* InF$_{3}$(01$\bar{1}$2), reaction In(HCOO)3* → In vacancy + In(HCOO)3(g) at a top In atom (originally bonded to 6 F), 1.17 nm² surface cell: rev-vdW-DF2//r2SCAN+rVV10 (remark: not checked against measurements; a state may be metastable) desorption energy (E$_{des}$) of the etch product 3.58 eV